First-principles data

Q: What does r²SCAN+rVV10 give for SnAs4Te7 (P-3m1)?
A: The average Bader charge of Sn is 0.66 e, the average Bader charge of As is 0.20 e and the average Bader charge of Te is -0.21 e.